Ru3Ga (0001) surface (P63/mmc), 4.4 Å thick / BLYP / vacuum work function 4.32 eV
HfNbAlC (P-6m2), Zr substituting for Nb (site 1 of 2), with 25% zirconium / AM05 / DOS within ~0.4 eV of E_F 0.341 states/eV per atom